Simulation summary

| Compound | Symmetry | Case | experiment | Method | Result |
|---|---|---|---|---|---|
| rhombohedral germanium selenide | #166 | - | GeSe (Pnma): formation enthalpy = -50.3 kJ/mol (298.15 K, fluorine combustion calorimetry) | r²SCAN+rVV10 | formation energy -0.24 eV per atom |
| LiCaH3 | Pm-3m | - | - | r2SCAN | formation energy -0.56 eV per atom |
| rhombohedral MgNi2In2Sn | #160 | - | - | r2SCAN | formation energy -0.20 eV per atom |
| CsNbO3 | I4/mmm | - | - | r²SCAN+rVV10 | formation energy -2.70 eV per atom |
| tetragonal ThIrGe3 | #107 | - | - | r²SCAN+rVV10 | formation energy -0.67 eV per atom |
| Sr–VO pair (threefold O site) in 6-nm-thick HfO2 on 3-nm-thick SiO2 | - | - | - | VASP (PBEsol, Makov-Payne) | binding energy 1.79 eV; memory window 3.15 V; log10 of the retention time in s 4.63; log10 of the erase time in s -2.66 |
| orthorhombic Ba2CeO4 | #55 | - | - | PBEsol | net magnetic moment 0.00 μB per atom |
| Zr3Co3SnBi2 | I-4m2 | - | - | r2SCAN | largest atomic moment 0.72 μB; magnetisation 0.00 T; size of the spin polarisation at Fermi level 0.0 %; lead of parallel spins over the best other order -11 meV per magnetic atom |
| cubic Li4BrCl3 | #221 | - | - | r2SCAN | electronic permittivity by r2SCAN 2.92 |
| silicon containing 10^20.35 gallium atoms per cm³ and grown at 1200 °C | - | - | - | Our DFT code (r²SCAN) | log10 of the holes per cm³ 20.35; log10 of the solubility per cm³ 20.51; supersaturation -0.0967 eV |
| GaAs, doped with 10^17 cm⁻³ Zn, grown at 550 °C with anion share 0.3 | - | - | - | HSE (33% exact exchange) with PBEsol spin-orbit shift | acceptor level 0.0236 eV |
| cubic Tl2Ta2O7 | #227 | - | - | r2SCAN | volume 13.6 Å³ per atom |
| tetragonal CuAlPo2 | #122 | - | - | r²SCAN+rVV10 | formation energy -0.10 eV per atom |
| monoclinic Cd(HF)(AsF6)2 | #14 | - | - | r2SCAN | density 3.76 g/cm³; energy above competing phases -7 meV/atom; cohesive energy 3.47 eV/atom |
| orthorhombic ZrGa2 | #63 | - | - | r2SCAN | formation energy -0.59 eV per atom |
| tetragonal AcNiGe | #129 | - | - | r²SCAN+rVV10 | density 8.88 g/cm³; cohesive energy 4.89 eV/atom; states at Fermi level 0.686 per eV per atom |
| tetragonal CaNi2As2 | #139 | - | - | r²SCAN+rVV10 | density 6.33 g/cm³; energy above competing phases -24 meV/atom; cohesive energy 4.37 eV/atom; states at Fermi level 0.45 per eV per atom |
| CrZrO5 | P4/n | (100) surface, no spin | - | r²SCAN+rVV10 | ionization potential 7.42 eV |
| Ba2CdB6O12 | R-3 | (01-15) surface | - | r²SCAN+rVV10 | ionization potential 5.84 eV |
| zb-BN layer (thickness d = 17 µm, doping N = 2 × 10¹⁵ cm⁻³) | - | - | - | Quantum ESPRESSO (PBE) | breakdown voltage 5470 V; field at which electrons ionise 10⁴ times per cm 7.22 MV/cm; holes' ionisation threshold 6.37 eV |
| Li2LaGaSe4 | I-42m | - | - | r²SCAN+rVV10 | density 4.94 g/cm³; cohesive energy 4.16 eV/atom |
| hexagonal CeRh3B2 | #191 | - | - | PBE | formation energy -0.69 eV per atom |
| Heusler MgNi2Sb | - | (110) face, spin polarisation off | - | r2SCAN | work function 4.10 eV |
| WS2:Nb (N_Nb = 10^19.3 cm⁻³, T_growth = 1100 °C, anion share = 0.9) | - | - | - | VASP (PBEsol) | log10 of the holes per cm³ 18.72; supersaturation -1.08 eV |